Computed values

Gd2W3O12 (Pbcn)
functional: r²SCAN
lowest optical phonon frequency at Γ: 27 cm⁻¹